Simulation summary

At the r²SCAN0 level, Al15BeHf7O40V [P1] shows a net magnetization of 0.0 μB per atom.